Task: estimate the r²SCAN result for intermetallic CrPdPt4 (Pmmm).
Answer: Cr 3d orbital occupancy per atom 4.9, occupied Cr 3d band centre relative to EF -2.13 eV, Pd 4d orbital occupancy per atom 9.2, occupied Pd 4d band centre relative to EF -2.87 eV, Pt 5d orbital occupancy per atom 8.9 and occupied Pt 5d band centre relative to EF -3.42 eV

Task: estimate the r²SCAN result for the sodium lithium lead oxide Na3LiPb2O6 (C2/m).
Answer: Pb 6s orbital occupancy per atom 0.9, Pb 6s-band center vs. VBM (occupied states) -6.29 eV, Pb 6p orbital occupancy per atom 0.9, Pb 6p-band center vs. VBM (occupied states) -2.71 eV, O 2p orbital occupancy per atom 5.0 and O 2p-band center vs. VBM (occupied states) -1.25 eV

Task: estimate the r2SCAN+rVV10 result for RbZrP2Se7 (C2).
Answer: Rb 4p orbital occupancy per atom 6.0, occupied Rb 4p band centre relative to EF -12.11 eV, Zr 4d orbital occupancy per atom 2.7, occupied Zr 4d band centre relative to EF -3.46 eV, P 3p orbital occupancy per atom 2.9 and Se 4p orbital occupancy per atom 4.4

Q: What does r2SCAN+rVV10 give for BaAlCl5 (C2/c)?
A: The Ba 5p orbital occupancy per atom is 6.0, the Ba 5p-band center vs. VBM (occupied states) is -10.85 eV, the Al 3p orbital occupancy per atom is 1.4, the Cl 3p orbital occupancy per atom is 5.6 and the Cl 3p-band center vs. VBM (occupied states) is -1.64 eV.

Task: estimate the r²SCAN result for Hf3CPN (P-3m1).
Answer: N 2p orbital occupancy per atom 4.1 and occupied N 2p band centre relative to EF -5.68 eV

Q: What does r2SCAN+rVV10 give for C15H19IN2O2S (P-1)?
A: The C 2p orbital occupancy per atom is 2.8, the C 2p-band center vs. VBM (occupied states) is -5.06 eV, the H 1s orbital occupancy per atom is 0.6, the H 1s-band center vs. VBM (occupied states) is -5.49 eV, the O 2p orbital occupancy per atom is 4.8 and the O 2p-band center vs. VBM (occupied states) is -4.27 eV.

Task: estimate the r2SCAN+rVV10 result for the yttrium gold tin telluride YAuSnTe3 (Cmcm).
Answer: Y 4d orbital occupancy per atom 2.0, Au 5d orbital occupancy per atom 9.7, occupied Au 5d band centre relative to EF -4.60 eV, Sn 5s orbital occupancy per atom 1.9, occupied Sn 5s band centre relative to EF -6.59 eV and Sn 5p orbital occupancy per atom 1.8

Task: estimate the r²SCAN result for intermetallic Sr6AuZn2 (C2/m).
Answer: Au 5d orbital occupancy per atom 9.9, occupied Au 5d band centre relative to EF -4.55 eV, Zn 3d orbital occupancy per atom 10 and occupied Zn 3d band centre relative to EF -7.29 eV

Task: estimate the r²SCAN result for Eu2ZnVO2S2 (P3m1).
Answer: Eu 5d orbital occupancy per atom 1.1, occupied Eu 5d band centre relative to EF -4.95 eV, Eu 4f orbital occupancy per atom 6.8, occupied Eu 4f band centre relative to EF -0.41 eV, Zn 3d orbital occupancy per atom 9.9 and occupied Zn 3d band centre relative to EF -8.67 eV

Q: What does r2SCAN+rVV10 give for Tl2CdSiSe4 (I-42m)?
A: The Tl 6s orbital occupancy per atom is 1.8, the Tl 6s-band center vs. VBM (occupied states) is -4.49 eV, the Tl 6p orbital occupancy per atom is 1.1, the Cd 4d orbital occupancy per atom is 10, the Cd 4d-band center vs. VBM (occupied states) is -8.32 eV and the Si 3p orbital occupancy per atom is 2.3.

Task: estimate the r²SCAN result for intermetallic BaRhZn2 (R-3m).
Answer: Ba 5p orbital occupancy per atom 6.0, occupied Ba 5p band centre relative to EF -14.08 eV, Rh 4d orbital occupancy per atom 8.9, occupied Rh 4d band centre relative to EF -1.88 eV, Zn 3d orbital occupancy per atom 10 and occupied Zn 3d band centre relative to EF -7.27 eV

Task: estimate the r2SCAN+rVV10 result for the cesium actinium plutonium telluride Cs3AcPu2Te6 (C2/m).
Answer: Pu 5f orbital occupancy per atom 5.3, Pu 5f-band center vs. VBM (occupied states) -0.57 eV, Te 5s orbital occupancy per atom 1.7, Te 5s-band center vs. VBM (occupied states) -10.09 eV, Te 5p orbital occupancy per atom 4.7 and Te 5p-band center vs. VBM (occupied states) -1.57 eV

Q: What does r²SCAN give for the manganese scandium indium sulfide MnScInS3 (Pnma)?
A: The Mn 3d orbital occupancy per atom is 5.3, the Mn 3d-band center vs. VBM (occupied states) is -3.17 eV, the Sc 3d orbital occupancy per atom is 1.6, the In 5s orbital occupancy per atom is 1.6, the In 5s-band center vs. VBM (occupied states) is -3.71 eV and the In 5p orbital occupancy per atom is 1.4.

Task: estimate the r2SCAN+rVV10 result for the nickel iron telluride Ni2FeTe6 (C2/m).
Answer: Ni 3d orbital occupancy per atom 8.8, occupied Ni 3d band centre relative to EF -2.56 eV, Fe 3d orbital occupancy per atom 6.9, occupied Fe 3d band centre relative to EF -2.24 eV, Te 5s orbital occupancy per atom 1.9 and occupied Te 5s band centre relative to EF -11.74 eV

Q: What does r²SCAN give for Cs2(O2)(OH) (Fmmm)?
A: The Cs 5p orbital occupancy per atom is 5.9, the Cs 5p-band center vs. VBM (occupied states) is -8.24 eV, the O 2p orbital occupancy per atom is 4.6, the O 2p-band center vs. VBM (occupied states) is -3.48 eV, the H 1s orbital occupancy per atom is 0.3 and the H 1s-band center vs. VBM (occupied states) is -5.02 eV.

Task: estimate the r²SCAN result for intermetallic Cu3Au3Ga2 (R32).
Answer: Ga 4p orbital occupancy per atom 2.6 and occupied Ga 4p band centre relative to EF -4.05 eV

Task: estimate the r²SCAN result for intermetallic BaAg2Au3 (Cmcm).
Answer: Ba 5p orbital occupancy per atom 6.0, occupied Ba 5p band centre relative to EF -14.04 eV, Ag 4d orbital occupancy per atom 9.9, occupied Ag 4d band centre relative to EF -4.68 eV, Au 5d orbital occupancy per atom 9.8 and occupied Au 5d band centre relative to EF -4.26 eV

Task: estimate the r²SCAN result for the lanthanum tantalum iridium germanide La2TaIr4Ge3 (P-4m2).
Answer: Ir 5d orbital occupancy per atom 8.0, occupied Ir 5d band centre relative to EF -3.20 eV, Ge 4s orbital occupancy per atom 1.4, occupied Ge 4s band centre relative to EF -9.60 eV, Ge 4p orbital occupancy per atom 2.9 and occupied Ge 4p band centre relative to EF -3.99 eV

Task: estimate the r²SCAN result for the palladium indium selenide Pd7InSe2 (I4/mmm).
Answer: Pd 4d orbital occupancy per atom 9.3, occupied Pd 4d band centre relative to EF -2.85 eV, In 5s orbital occupancy per atom 1.2, occupied In 5s band centre relative to EF -6.19 eV, In 5p orbital occupancy per atom 1.9 and occupied In 5p band centre relative to EF -3.80 eV

Task: estimate the r²SCAN result for intermetallic ScHf2Ga2 (P4/mbm).
Answer: Ga 4p orbital occupancy per atom 2.5 and occupied Ga 4p band centre relative to EF -2.44 eV

Task: estimate the r2SCAN+rVV10 result for the sodium lanthanum actinium sulfide Na3LaAc2S6 (C2/m).
Answer: S 3p orbital occupancy per atom 4.8 and S 3p-band center vs. VBM (occupied states) -1.03 eV

Task: estimate the r²SCAN result for Ba4Pd3 (R-3m).
Answer: Ba 5p orbital occupancy per atom 6.0, occupied Ba 5p band centre relative to EF -14.08 eV, Pd 4d orbital occupancy per atom 9.7 and occupied Pd 4d band centre relative to EF -2.55 eV

Q: What does r²SCAN give for Ta3V3Ir2 (Pmm2)?
A: The Ta 5d orbital occupancy per atom is 4.1, the occupied Ta 5d band centre relative to EF is -2.73 eV, the V 3d orbital occupancy per atom is 3.9, the occupied V 3d band centre relative to EF is -1.81 eV, the Ir 5d orbital occupancy per atom is 7.8 and the occupied Ir 5d band centre relative to EF is -3.86 eV.

Task: estimate the r2SCAN+U+rVV10 result for RbCuMoCl6 (C2).
Answer: Rb 4p orbital occupancy per atom 6.0, Rb 4p-band center vs. VBM (occupied states) -9.41 eV, Cu 3d orbital occupancy per atom 9.4, Cu 3d-band center vs. VBM (occupied states) -2.20 eV, Mo 4d orbital occupancy per atom 4.5 and Mo 4d-band center vs. VBM (occupied states) -2.66 eV

Task: estimate the r²SCAN result for Sc4AlGeN2 (P-6m2).
Answer: Sc 3d orbital occupancy per atom 1.7, occupied Sc 3d band centre relative to EF -2.54 eV, Al 3p orbital occupancy per atom 2.4, occupied Al 3p band centre relative to EF -1.98 eV, Ge 4s orbital occupancy per atom 1.5 and occupied Ge 4s band centre relative to EF -8.43 eV

Task: estimate the r²SCAN result for Ti2Ta5Nb5 (C2/m).
Answer: Ti 3d orbital occupancy per atom 2.8, occupied Ti 3d band centre relative to EF -1.19 eV, Ta 5d orbital occupancy per atom 4.0, occupied Ta 5d band centre relative to EF -1.69 eV, Nb 4d orbital occupancy per atom 4.4 and occupied Nb 4d band centre relative to EF -1.67 eV

Task: estimate the r²SCAN result for Ca2Cd2As3 (C2/m).
Answer: Cd 4d orbital occupancy per atom 10, Cd 4d-band center vs. VBM (occupied states) -9.16 eV, As 4s orbital occupancy per atom 1.8, As 4s-band center vs. VBM (occupied states) -10.77 eV, As 4p orbital occupancy per atom 4.6 and As 4p-band center vs. VBM (occupied states) -2.54 eV

Q: What does r²SCAN give for the iron zinc germanide Fe6ZnGe (P-6m2)?
A: The Ge 4p orbital occupancy per atom is 3.4 and the occupied Ge 4p band centre relative to EF is -4.39 eV.

Q: What does r2SCAN+rVV10 give for rock salt thorium monoselenide?
A: The Th 6d orbital occupancy per atom is 2.8, the Th 5f orbital occupancy per atom is 0.7, the occupied Th 5f band centre relative to EF is -1.86 eV, the Se 4p orbital occupancy per atom is 4.2 and the occupied Se 4p band centre relative to EF is -5.15 eV.

Task: estimate the r²SCAN result for CaNi4Sb12 (Im-3).
Answer: Ni 3d orbital occupancy per atom 8.9, occupied Ni 3d band centre relative to EF -2.51 eV, Sb 5s orbital occupancy per atom 1.8, occupied Sb 5s band centre relative to EF -9.59 eV, Sb 5p orbital occupancy per atom 3.3 and occupied Sb 5p band centre relative to EF -3.56 eV

Task: estimate the r2SCAN+rVV10 result for RbPd2Se3 (R-3m).
Answer: Rb 4p orbital occupancy per atom 6.0, Rb 4p-band center vs. VBM (occupied states) -10.93 eV, Pd 4d orbital occupancy per atom 8.9, Pd 4d-band center vs. VBM (occupied states) -2.55 eV, Se 4p orbital occupancy per atom 4.5 and Se 4p-band center vs. VBM (occupied states) -2.53 eV

Task: estimate the r2SCAN+rVV10 result for SrSnGeBr6 (P42nm).
Answer: Sn 5s orbital occupancy per atom 1.9, Sn 5s-band center vs. VBM (occupied states) -5.29 eV, Sn 5p orbital occupancy per atom 1.4, Ge 4s orbital occupancy per atom 2.0, Ge 4s-band center vs. VBM (occupied states) -6.68 eV and Ge 4p orbital occupancy per atom 1.6